Simulation summary

CH3C(CH)CHC(C)CH2(ads) → CH3C(C)CHC(C)CH2(ads) + H(ads) on the Ru(10-15) surface by RPBE//rev-vdW-DF2 -> activation barrier from the adsorbed reactant 0.65 eV
SiHCl2(ads) → SiCl2(ads) + H(ads) on the Mo(110) surface by optB88-vdW//rev-vdW-DF2 (remark: the same calculation in rev-vdW-DF2 missed its lab check; further bonds break past the saddle) -> activation barrier from the adsorbed reactant 0.14 eV